Simulation summary

KInW$_2$O$_8$ [P-3m1, #164]
functional: HSE06+BSE
E$_B$ of the lowest-lying direct exciton: 2.307 eV
lowest bright exciton energy: 4.119 eV
index of refraction n at a wavelength of 589 nm accounting for electron-hole attraction: 1.805